Simulation summary

Crystal  Symmetry  System  Theory  Remark  Result
Ti3Cu2Ga  P4/mmm  (101) surface, 10.8 Å film  hybrid DFT (HSE06)  doubtful: it includes the strain energy of another functional's geometry  surface energy 2.07 J/m²
cubic antiperovskite Ca3GeO  Pm-3m  Cu substituting for Ca, 1 in 21  DFT (r2SCAN)  -  lattice constant a 4.680 Å; mean distance from the doped site to its 2 nearest neighbours 2.185 Å; change in volume per atom -1.577 %
Cu4PtNb  F-43m, no. 216  neutral missing copper atom, 24-atom simulation cell  DFT (r2SCAN)  -  mean outward shift of the defect site's first shell of neighbours -0.133 Å; largest shift of a host atom 0.157 Å
Na2CdSiSe4  I-42m  neutral Cu interstitial, 32-atom cell, from the pure elements  DFT (r2SCAN)  -  defect formation energy 2.20 eV
EuFe4Al8  I4/mmm  neutral Al vacancy (10-fold site), 26-atom cell  DFT-PBEsol  -  density of states within about 0.4 eV of the Fermi level 1.110 states/eV per atom; spin polarisation near the Fermi level 23.27 %; net spin moment of the cell 24.69 μB; largest spin moment on one atom 6.536 μB
ZrPt3Se5Te3  P3m1  -  HISS  -  density of states within about 0.4 eV of the Fermi level 0.237 states/eV per atom
(100)-oriented Rb2GeClBr3 surface  Immm, no. 71  slab thickness = 5.2 Å  PBEsol+D3(BJ)  -  ionization potential 4.78 eV
YFe2GeP  I4mm  -  DFT (r2SCAN)  -  density of states within about 0.4 eV of the Fermi level 0.594 states/eV per atom
VW2GeSi5  Fmm2  (010) surface, 6.8 Å film  DFT (r2SCAN)  -  work function 4.43 eV
VTi5C3N3  Pm, no. 6  neutral missing nitrogen atom (next to 5 Ti and 1 V), 24-atom simulation cell  DFT-PBEsol  -  density of states within about 0.4 eV of the Fermi level 0.358 states/eV per atom
ScTi2Co3  P4/mmm  -  DFT (r2SCAN)  -  energy of formation -0.42 eV per atom
(100)-oriented HgCd2Te3 surface  Pmn21, no. 31  slab thickness = 4.6 Å  optB88-vdW  doubtful: it includes the strain energy of another functional's geometry  surface energy 0.26 J/m²
Ca3InNSb2  Immm  neutral In vacancy, 35-atom cell  DFT (r2SCAN)  -  density of states within about 0.4 eV of the Fermi level 0.500 states/eV per atom
Ni4TiHf3Si4  P-43m, no. 215  -  MACE-MPA-0 (machine-learned potential)  -  volume 15.6 Å³ per atom
(100)-oriented W8Ta2Ti surface  C2/m, no. 12  slab thickness = 15.6 Å  r²SCAN+SOC  -  calculated band gap 0.00 eV
ReMoW2S8  Imm2, no. 44  neutral molybdenum antisite on the tungsten site, pure-element reservoirs, 24-atom supercell  rVV10  -  defect formation energy -0.24 eV
(100)-oriented AlZnBaSi2 surface  I-4m2, no. 119  slab thickness = 8.9 Å  DFT-PBEsol  -  surface energy 0.78 J/m²
CdGa2HfO6  P-3m1  (11-20) surface, 5.1 Å film  hybrid DFT (HSE06)  -  mean distance to the nearest neighbour 1.892 Å; distance between the film's outermost nuclei 4.051 Å; shortest distance between two atoms 1.772 Å
Ca3N2  P-3m1  (11-20) surface, 9.6 Å film  hybrid DFT (HSE06)  -  mean distance to the nearest neighbour 2.315 Å; distance between the film's outermost nuclei 8.113 Å; shortest distance between two atoms 2.255 Å
SnHf2S5Se  -  vanadium-for-hafnium substitution (next to 6 S) in a sheet, 1/6 substitution  DFT (r2SCAN)  -  lattice constant a 3.645 Å; lattice constant b 19.08 Å; height between the outermost atoms 3.199 Å; mean distance from the doped site to its 6 nearest neighbours 2.432 Å; change in area per atom -1.519 %
(010)-oriented InZnGeAs3 surface  Cm, no. 8  slab thickness = 6.1 Å  DFT (r2SCAN)  -  surface energy 0.65 J/m²
Al3PdNi2Zr3  P-62m, no. 189  -  DFT-PBEsol  -  reflectance at 589 nm 59.74 %; refractive index at 589 nm 3.618; extinction coefficient at 589 nm 3.824; refractive index at 193 nm 1.518; extinction coefficient at 193 nm 1.845
CaMg2CdSe4  I4/mmm  -  DFT (LDA)  -  volume 21.5 Å³ per atom
TaNb6MoC4  P3m1  neutral Ta-on-Mo antisite, 48-atom cell, from the pure elements  r²SCAN+SOC  doubtful: it includes the strain energy of another functional's geometry  defect formation energy -0.77 eV